With MACE-MPA-0 (machine-learned potential), we obtain for the point defect Cu$_{\mathrm{Co}}$ in CoWP$_2$ in P6$_3$/mmc (site fraction 1/8) a substitution energy of 1.33 eV.
Calculations on Y substituting for Ba (9-fold site) in Ba5Al5P in P-6m2 (1 in 15) with BEEF-vdW (remark: doubtful: it includes the strain energy of another functional's geometry) yield a substitution energy of 0.50 eV.
With SevenNet-l3i5+D3(BJ) (machine-learned potential), we obtain for the point defect Bi$_{\mathrm{Ge}}$ (9-fold site) in Ta$_4$Pt$_5$Ge$_5$ in P1 (site fraction 1/10) a substitution energy of 1.67 eV.
Calculations on the point defect Sn$_{\mathrm{P}}$ (next to 2 Nb and 4 Ta) in TaNbAsP in P1 (site fraction 1/12) with PBEsol yield a substitution energy of 3.25 eV.
Calculations on the point defect Nb$_{\mathrm{V}}$ in D022 VPd$_3$ in I4/mmm (site fraction 1/8) with HSE06 (remark: doubtful: it includes the strain energy of another functional's geometry) yield a substitution energy of -1.44 eV.
With r²SCAN+SOC, we obtain for Zr substituting for Lu in LuCo3B2 in P6/mmm (1 in 6) a substitution energy of -0.29 eV.
Calculations on Hf substituting for Eu in EuAg5 in P6/mmm (1 in 6) with PBEsol (remark: doubtful) yield a substitution energy of 2.49 eV.
With optPBE-vdW, we obtain for the point defect B$_{\mathrm{C}}$ in rock-salt ThC (site fraction 1/16) a substitution energy of 1.06 eV.